Computed values

According to DFT-r2SCAN, N diffusing interstitially in vanadium disilicide (P6$_2$22) ((001) in-plane diffusion, highest-lying saddle configuration, nitrogen neighboured by 3 Si and 2 V) has a shortest N-Si distance of 1.75 Å, a shortest N-V distance of 1.87 Å, a distance of N from the nearest ideal Si site of 1.49 Å and a length of N's hop of 1.51 Å.
At the DFT-r2SCAN level, Au replacing Hf (Au$_\text{Hf}$) in hafnium(IV) carbide (Fm$\bar{3}$m) (rich limits from the elemental reference phases or the onset of spontaneous vacancy formation, neglecting secondary compound phases) (remark: not checked against measurements) shows a solution energy (Hf-rich, Au from bulk Au) of 6.57 eV and a solution energy (C-rich, Au from bulk Au) of 5.13 eV.
According to DFT-r2SCAN, a Zn atom (bonded to 4 O; 2.79 Å from the defect) at interstitial H (charge -1; as a hydroxyl; nearest metals Ga at 2.5 Å, Zn at 2.6 Å, Zn at 2.8 Å, Zn at 2.8 Å and Ga at 3.1 Å) in Ga-Zn-O in the amorphous phase (Ga:Zn at. ratio 1:1) (remark: such values missed their lab check; a learned potential made the glass; metals trap two of the electrons; includes a lasting rearrangement of the glass) has a quadrupole coupling C_Q of ⁶⁷Zn of -22.1 MHz and a field-gradient asymmetry η of 0.83.
According to ωB97X-D3(BJ), the saddle point for the gas-phase GeH(OCH$_3$)$_3$ + CH$_3$OH → Ge(OCH$_3$)$_4$ + H$_2$ protonolysis reaction (via the spin-singlet route) has a magnitude of the imaginary frequency of 1333 cm-1, a Ge-H distance (additional bond between the two reactants) of 1.96 Å, a Ge-H Mayer bond order (additional bond between the two reactants) of 0.15 and a total Hirshfeld charge on the first reactant's atoms of -0.06 e.
According to r²SCAN with half a core hole, an O atom (neighbours Ga at 1.81 Å (which has 4 O), Zn at 2.13 Å (4 O), In at 2.18 Å (6 O), In at 2.30 Å (6 O)) in amorphous In-Ga-Zn oxide (In:Ga:Zn = 5:1:6) (defect-free, quenched sample 7, rearranged to a lower form, 1 eV broadening, energy scale calibrated to ZnO's measured peak) (remark: not checked against measurements; a learned potential made the glass) has a peak cross-section of the O K-edge absorption (1st of 2 peaks) of 1.22 Mb and a peak cross-section of the O K-edge absorption (2nd of 2 peaks) of 0.70 Mb.
At the DFT-HSE06 level, Ta replacing In (Ta$_\text{In}$) in InAl$_3$As$_4$ (P$\bar{4}$3m) (ordered phase of the alloy) (remark: spin-orbit coupling matters here, and is left out; less sure for a partly filled d or f shell) shows a transition level above valence band (+2/+1) of 0.40 eV, a transition level below conduction band (+2/+1) of 1.75 eV, a transition level above valence band (+1/0) of 0.95 eV and a transition level below conduction band (+1/0) of 1.20 eV.
At the RPBE//r²SCAN+rVV10 level, the reaction O-H* + PCl3 → O-PCl2* + HCl (first ligand exchange) on hydroxylated α-Al2O3(0001), with 15.3 bridging OH per nm² (1.37 nm² cell) (remark: r2SCAN+rVV10 missed its lab check on barriers) shows an activation barrier (from the adsorbed state) of 0.88 eV, a transition-state energy (relative to the separated reactants) of 1.09 eV, a reverse barrier (from the adsorbed products) of 0.93 eV and an overall barrier (largest rise from any state to a later one, desorption included) of 1.09 eV.
At the r²SCAN on r²SCAN+rVV10 geometries level, the reaction Si-C + CH3OH → Si-OCH3 + H-C of one molecule with one Si-C bond in amorphous SiOC (9 at.% C, no H, modeled as Si$_{42}$C$_{10}$O$_{64}$) (at one 1.97 Å Si–C bond picked for a low product, with the attacked Si bonded to 3 O and 1 C, and the leaving C to 4 Si at 100°, 110° and 111° to the bond) (remark: the same calculation in r2SCAN+rVV10 missed its lab check on reaction energies; the glass is a bond-switching model) shows a reaction energy (from the free gas and the empty glass, negative if favourable) of -2.51 eV.
At the rev-vdW-DF2 level, an ordered monolayer of the thiol C11H22S (R-SH → RS* + ½ H2, R = undec-10-enyl) on clean Ni(111) (molecular coverage 4.81 nm⁻², 1 per periodic cell) (remark: this kind of calculation missed its lab check) shows a monolayer thickness (from the uncoated surface's top atom to the molecules', not counting H) of 13.3 Å.
At the ωB97M-V/SMD//B3LYP-D4 with no outer waters and a literature proton hydration energy level, the aqueous reaction [Ba(C$_2$H$_7$O$_7$P$_2$)(H$_2$O)$_6$]+ + H$_2$O ⇄ [Ba(C$_2$H$_6$O$_7$P$_2$)(H$_2$O)$_7$] + H+ (ligand, in any protonation state: 1-hydroxyethane-1,1-diphosphonate) (remark: this method missed its lab check; the method's mean absolute error on like measurements is 4.1 log units) shows a pKa at 25 °C of 1.4 and a standard Gibbs energy of reaction at 25 °C of 7.9 kJ/mol.
According to PBE0-D4//rev-vdW-DF2, solid Ga(C7H9N)Cl3 (C7H9N has SMILES Cc1cncc(C)c1) (molecular crystal in the P$\bar{1}$ structure, primitive cell of 2 formula units) (remark: the same calculation in rev-vdW-DF2 missed its lab check on differences between like compounds; melting and decomposition are ignored; this method overstates metal-organics' vapor pressures, on average over tenfold; a very soft mode may overstate the entropy and pressure) has a log10 of the vapor pressure in Pa (100 °C) of 0.5.
At the DFT-HSE06 level, low-density a-InGaZnO$_4$ containing one V_O, ρ = 5.24 g cm⁻³ (average of 3 sites, O surrounded by 1 In + 2 Ga) (remark: a learned potential made the glass; not checked against measurements) shows a lowest single-hop barrier (charge +2, the vacancy moves) of 0.78 eV.
According to DFT-PBEsol, Sb replacing Zn (Sb$_\text{Zn}$) in sphalerite zinc telluride (q = +1) (remark: from a small supercell, whose images affect the defect strongly) has an on-site force constant of Sb (in any direction) of 6.5 eV/Å².
According to G0W0@ωB97X-D3(BJ)//ωB97X-D3(BJ), gaseous ZnMe(NCO) (name: (isocyanato)(methyl)zinc) has a binding energy of occupied level 1 (counted from the highest, with levels of like energy grouped) of 10.6 eV.
At the r²SCAN on r²SCAN+rVV10 geometries level, a surface O atom (bonded to Zr, and to Ti of the adsorbate; accepting an H bond from O; 0.4 Å above the adsorbate-free surface's top heavy atom) beside the adsorbed product of the step O-H* + Ti(NMe2)4 → O-Ti(NMe2)3* + HNMe2 on hydroxyl-covered monoclinic ZrO$_2$($\bar{1}$11) with a bridging OH density of 4.5 × 10¹⁴ cm⁻² (adsorbed at an areal density of 0.75/nm²) (remark: the product may have lower forms) shows a Bader charge of O (ground state) of -1.15 e and a Bader charge of O (with the core hole, counting its charge) of -0.73 e.
According to PBEsol + harmonic transition-state theory on rescaled r²SCAN geometries and vibrations, Br diffusing interstitially in iridium monosilicide (Pnma) (kick-out configuration with Br in place of Si at the energy minimum, transport along the fastest axis [010]) (remark: not checked against measurements; the lowest interstitial has a host atom off its site, which may take a high barrier to reach; the small cell strains the interstitial, raising its energy; the small cell strains the saddle, raising its energy; most of the impurity would be trapped at vacancies, so a measured diffusivity would be lower) has a log10 of the diffusivity in m²/s (100 °C) of -24.8, a log10 of the diffusivity in m²/s (400 °C) of -16.9, a log10 of the diffusivity in m²/s (800 °C) of -13.2, an activation energy of diffusion (Arrhenius slope at 400 °C) of 1.32 eV and a log10 of the diffusion prefactor D0 in m²/s (400 °C) of -7.0.
According to DFT-HSE06, a vacancy of Si in ZrSiO4 (I41/amd) (charge 0, spin 1, about C1 symmetry, nucleus: O with 1 Si at 1.64 Å and 2 Zr at 2.17 to 2.24 Å, 2.65 Å from the atom with the most spin) (remark: a lower, rearranged state exists; the state is in doubt) has a net p spin on the atom (in its PAW sphere) of 0.016 electrons.
According to LAK on r²SCAN geometries, a Zn atom (bonded to 4 O at 1.95 to 2.00 Å) in amorphous Ga-Zn oxide (Ga:Zn = 1:5) (defect-free, quenched sample 6) (remark: such values missed their lab check; a learned potential made the glass) has a quadrupole coupling C_Q of ⁶⁷Zn of 16.6 MHz.
According to BEEF-vdW on rev-vdW-DF2 geometries, an ordered monolayer of the carboxylic acid C13H10O2 (R-COOH → RCOO* + H*, R = biphenyl-4-yl, H* on a surface anion) on bare rutile TiO2(110) (5.23 molecules per nm², 2 per cell) (remark: not checked against measurements; sensitive to the slab's thickness; not every molecule is bonded to the surface; protons moved, so the layer isn't quite the equation's product) has a reaction energy per molecule (from the uncoated surface and the gas, negative if favourable) of -1.31 eV.
According to DFT-r2SCAN, mode I cleavage on (100) in hafnium disilicide (Cmcm) (C49 structure, axes c < a < b, cut through an atomic plane whose atoms are split between the two faces, 1 Hf + 1 Si per cell outermost on one face and 1 Hf + 3 Si per cell on the other) (remark: this cut was chosen for its relaxed work, and a flat one may break fewer bonds) has a density of broken bonds of 37.6 per nm².
At the r²SCAN+rVV10 level, the reaction Si-O + H2 → Si-H + H-O of one molecule with one Si-O bond in amorphous phase of MgSiO$_3$ (at one 1.62 Å bond picked for a low product, with the attacked Si bonded to 4 O, and the leaving O to 1 Si and 2 Mg at angles of 91° and 170° to the bond, in the product) (remark: a learned potential made the glass; other bonds change too) shows a distance from the attacked Si to the leaving O of 3.18 Å, a distance from the attacked Si to the molecule's attacking H of 1.49 Å, a distance from the molecule's attacking H to the transferred H of 2.58 Å and a distance from the leaving O to the transferred H of 0.97 Å.
At the DD-PBE0 on HSE06 geometries level, the vacancy–Ga complex (V$_\text{Mg}$–Ga$_\text{Mg}$) in periclase (magnesium monoxide) (charge +2, spin 3/2, about C2v symmetry, nucleus: O with 5 Mg at 2.09 to 2.20 Å, 2.97 Å from the atom with the most spin, mean of 2 alike) shows an isotropic ¹⁷O hyperfine coupling a of -16.7 MHz, an axial ¹⁷O hyperfine coupling b (A∥ = a + 2b) of -27.1 MHz, a quadrupole coupling eQVzz/h of ¹⁷O of -9.92 MHz and a net spin on the atom (in its Voronoi cell) of 0.545 electrons.
According to DFT-r2SCAN, an added Ge atom in WSi2 (I4/mmm) (having taken the site of one Si, which it pushed off) has a magnetic moment of Ge of 0 μB, a relaxation volume of 21.4 Å³, a shortest Ge-W distance of 2.63 Å and a shortest Ge-Si distance of 2.63 Å.
At the DFT-r2SCAN level, In-doped wurtzite CdSe (P6₃mc) with 6.25% of the Cd sites replaced by In (1.1×10²¹ cm⁻³) (neutral impurity centers of point symmetry 3m, periodically repeated, lattice vectors from the r2SCAN+rVV10 pristine crystal) (remark: not checked against measurements) shows a mean nearest-neighbor distance of In of 2.669 Å, a shortest nearest-neighbor distance of In of 2.667 Å, a longest nearest-neighbor distance of In of 2.676 Å, a displacement of In from the lattice site of 0.02 Å and a mean nearest-neighbor distance of the replaced atom in the undoped host of 2.642 Å.
According to rev-vdW-DF2, the surface step ZrBr$_4$* + SiH$_3$* → ZrBr$_3$* + SiH$_3$Br* at the Si-terminated (021) surface of ZrSi$_2$ (axes c < a < b) (remark: the saddle is only one stage's, and another may be higher; a lower path, on which other bonds change too, may exist; the barrier may be too low, as DFT didn't follow the whole path; DFT didn't follow the whole path) has a Zr-Br distance in the transition state (breaking bond) of 4.01 Å, a Br-Si distance in the transition state (forming bond) of 2.25 Å, a magnitude of the transition state's imaginary frequency (rigid slab) of 21 cm-1, a net Bader charge on the adsorbate in the transition state of -0.09 e and a zero-point correction to the forward barrier of 0.00 eV.
At the B3LYP-D4/C-PCM level, the intermediate state in Ti-O bond cleavage by HF(aq) in TiO$_2$ modeled as the cluster Ti(OH)$_3$-OTi(OH)$_3$ (3 further explicit waters, etchant at 1 mol/L, a path on which the metal first binds the new group; at this point: with the bond whole and a new group other than water on the metal) shows a Ti-O distance (bond to the leaving group) of 1.868 Å, a Ti-F distance (new bond) of 1.866 Å and an angle between the new bond and the bond to the leaving group of 163 degrees.
According to DFT-PBEsol, the band of the bend of OH bonded to two Hf (the 3rd highest in wavenumber of 3 such; one mode per cell) at the reacting site before the step O-H* + SiMe3(NMe2) → O-SiMe3* + HNMe2 on a-HfO$_2$ with 6.7 surface OH sites per nm² (in-plane cell area of 1.2 nm²) (remark: such values missed their lab check in r2SCAN+rVV10; one small patch, and a learned potential made the glass) has a harmonic wavenumber of 743 cm-1.
At the LC-ωPBE-D3(BJ)/SMD//B3LYP-D4 level, the cleavage of the Ge–O bond of the germanium silicate cluster model GeF$_3$-OSi(OH)$_3$ by OH⁻ in water (with 3 extra explicit water molecules and 1 M etchant, via an associative route) (remark: this method missed its lab check) shows a Gibbs energy of the reactant complex relative to the separated reactants (25 °C) of -20.7 kJ/mol, a Gibbs energy of the first intermediate relative to the separated reactants (adduct, 25 °C) of -58.0 kJ/mol, a Gibbs energy of the second intermediate relative to the separated reactants (adduct, 25 °C) of -129.1 kJ/mol, a Gibbs energy of the third transition state relative to the separated reactants (Ge-O forms, 25 °C) of -105.9 kJ/mol, a Gibbs energy of the third intermediate relative to the separated reactants (adduct, 25 °C) of -119.7 kJ/mol and a Gibbs energy of the fourth intermediate relative to the separated reactants (adduct, 25 °C) of -89.7 kJ/mol.
According to LAK on r²SCAN geometries, a Ga atom (bonded to 5 O; 3.26 Å from the defect) at interstitial H (charge -1; as H on metal; nearest metals Ga at 1.7 Å, Ga at 1.9 Å, Ga at 2.7 Å, Ga at 3.3 Å and Ga at 3.4 Å) in amorphous Ga-Zn oxide (Ga:Zn = 5:1) (remark: such values missed their lab check; a learned potential made the glass; usually not the lowest form at this charge) has a quadrupole coupling C_Q of ⁷¹Ga of -9.1 MHz.
According to HISS, a vacant O site near the interface of orthorhombic-phase HfO$_2$(100) on amorphous Al$_2$O$_3$ (0.1 Å into the orthorhombic HfO2 from interface 2, at a site bonded to 1 Al + 2 Hf, Fermi level at the VBM of orthorhombic HfO2, against O2 molecules) (remark: one site in one model; not checked against measurements) has a formation energy (charge +2) of -3.14 eV, a formation energy (charge +1) of 2.19 eV, a formation energy (charge 0) of 6.86 eV and a formation energy (charge -1) of 13.16 eV.
According to HSE06 on r²SCAN geometries, an O atom (bonded to 2 In and 2 Ga; to 1 In and 2 Ga without the defect; 2.85 Å from the defect) at an O vacancy (charge +2; the missing O was bonded to 4 In; nearest metals In at 2.1 Å, In at 2.2 Å, In at 2.4 Å, In at 2.7 Å and In at 3.2 Å) in In-Ga-O in the amorphous phase (In:Ga at. ratio 2:1) (remark: such values missed their lab check; a learned potential made the glass; the sign means little, as η is near 1) has a quadrupole coupling C_Q of ¹⁷O of -2.89 MHz.
At the r²SCAN ΔSCF level, an O atom (of a hydroxyl; neighbours In at 2.16 Å (which has 5 O), In at 2.29 Å (6 O), In at 2.46 Å (6 O); H at 0.972 Å; 0.97 Å from the defect) at interstitial H (charge +1; as a hydroxyl; nearest metals In at 2.7 Å, In at 2.7 Å, In at 2.7 Å, In at 3.2 Å and In at 3.2 Å) in non-crystalline In–Ga–Zn oxide with [In]:[Ga]:[Zn] = 10:1:1 (remark: a learned potential made the glass; the structure isn't a minimum in HSE06; without the cell's charged background, about 0.2 eV higher per unit of positive charge) shows a core-level O 1s binding-energy shift (relative to its element's mean in the defect-free film) of 1.61 eV.